Computed values

r2SCAN on HSE06 geometries run on baddeleyite-type HfO2, oxygen self-interstitial paired with a zirconium-on-hafnium substitution, charge +1, spin 1/2, about C1 symmetry, nucleus: Hf with 7 O at 2.05 to 2.26 Å, 3.22 Å from the atom with the most spin (remark: this charge is never the stable one) finished: ∫(ρ↑ − ρ↓) dV over the atom's Voronoi cell = -0.001 electrons
PBEsol run on OH-terminated α-cristobalite SiO2(101) with 4.9 single Si-OH groups per nm², band of the Hf-Cl stretch of Cl bonded to Hf (the lower in wavenumber of 2 such; one mode per cell) at the reacting site after the step O-HfCl3* + N2H4 → O-HfCl2(NHNH2)* + HCl (earlier: HfCl4 binds at O-H and loses Cl as HCl), slab model with a cell area of 1.6 nm² (remark: not checked against measurements; another conformer than in r2SCAN+rVV10; the product may have lower forms; less sure, as it couples to atoms that were held) finished: out-of-plane IR intensity per cell = 2.4 km/mol